[r2SCAN meta-GGA] Pb1 Pd2 [#62]: formation energy per atom = -0.27 eV/atom
[r2SCAN+rVV10] CsBaCl3 [Pnma]: formation energy per atom = -2.68 eV/atom